## cubic BNbO4 (F-43m, No. 216)
HSE06 results
formation energy from the elements: -2.65 eV per atom

## TaMo2 (Fd-3m)
SOGGA results
N(E) within ~0.2 eV of E_F: 1.038 states/eV per atom
Hill-averaged shear modulus G_H: 61.47 GPa
Hill-averaged Young's modulus: 170.7 GPa
C11: 317.2 GPa
C12: 225.2 GPa
C44: 74.60 GPa

## monoclinic SnAg4In (C2/m, No. 12)
r2SCAN results
crystallographic density D_x: 9.435 g/cm³
mean nearest-neighbour distance: 2.914 angstrom
lattice parameter a: 9.493 angstrom
b lattice parameter: 3.897 angstrom
unit-cell edge length c: 6.753 angstrom
angle between the a and c axes of the conventional cell: 110.4 °

## tetragonal Cd3Ir2Fe (P4/mmm, No. 123), with the lattice vectors of FeIr2Al3
PBEsol results
net magnetic moment μ: 0.40 μB/atom